Simulation summary

Calculations on BaGeMoO6 (P312) with rVV10 yield a computed E_g^dir of 1.551 eV.